Computed values

## monoclinic zirconia (P2$_1$/c, #14), substitutional C impurity at the O site paired with a substitutional Sc impurity at the Zr site
DFT-HSE06 results
metastable (0/1-) charge transition level above the VBM: 3.41 eV
metastable (0/1-) charge transition level below the CBM: 1.80 eV
metastable (1-/2-) charge transition level above the VBM: 3.40 eV
metastable (1-/2-) charge transition level below the CBM: 1.81 eV
metastable (2-/3-) charge transition level above the VBM: 3.06 eV
metastable (2-/3-) charge transition level below the CBM: 2.15 eV

## monoclinic hafnium oxide, substitutional Ca impurity at the Hf site paired with a F interstitial defect
DFT-HSE06 results
remark: Ca_Hf–F_i(-1) can rearrange into a lower defect; the host may rearrange around Ca_Hf–F_i(-1); Ca_Hf–F_i can rearrange into a lower defect
metastable (1-/2-) charge transition level above the VBM: 2.33 eV
metastable (1-/2-) charge transition level below the CBM: 3.36 eV